## tetragonal GaAl₄As₄Sb [I4̄m2, tetragonal]
SCAN+rVV10 results
remark: doubtful: it includes the strain energy of another functional's geometry
formation energy: -0.43 eV/atom